First-principles data

HSE06 run on GaIn5PAs5 (P3m1, trigonal), neutral As antisite on the In site (As_In) (site 5 of 5), 36 atoms/cell finished: theoretical E_gap (HOMO-LUMO) = 0.000 eV